DFT results

α-Al2O3(1-102) (initially bare) after replacement of 1.6 O/nm² with 2 Br per O, surface unit cell of 1.22 nm² by HSE06//r²SCAN+rVV10 (remark: a rebuilt layer, which a real surface needn't reach) => highest occupied state of the slab's upper half relative to the vacuum level -7.71 eV, conduction band minimum of the slab's upper half relative to vacuum -2.23 eV